Computed values

CdHgZn3Se5 (space group Imm2) / DFT (PBEsol) / theoretical smallest valence-to-conduction band gap at the same k-point: 0.422 eV
monoclinic CdGa2Te2Se2 (space group No. 5) / r2SCAN-L / theoretical smallest valence-to-conduction band gap at the same k-point: 1.383 eV
rhombohedral K2MgGeCl6 (space group No. 148) / DD-r2SCANH / theoretical smallest valence-to-conduction band gap at the same k-point: 5.922 eV
trigonal ZnSiN2 (space group No. 156), under an applied pressure of 12 GPa / mTASK / theoretical smallest valence-to-conduction band gap at the same k-point: 2.153 eV